| formula | symmetry | case | functional | remark | result |
|---|---|---|---|---|---|
| Hf4RhPd | Cmmm, #65 | - | BEEF-vdW | doubtful: it includes the strain energy of another functional's geometry | formation energy from the elements -0.55 eV per atom |
| CaV2O5 | P2_1/m, #11 | Ir atom occupying a Ca lattice site, 1/4 substitution | PBEsol+DMFT | - | largest paramagnetic-state d-shell local moment at long times 1.005 μ_B; maximum short-time (τ = 0) d-shell moment 1.617 μ_B |